Simulation summary

DFT-PBE run on indium gallium arsenide InGaAs2 (space group #160), (11-20) slab, 8.4 Å thick film finished: mean NN distance = 2.539 Å, film thickness (nucleus to nucleus) = 7.224 Å, smallest interatomic separation = 2.459 Å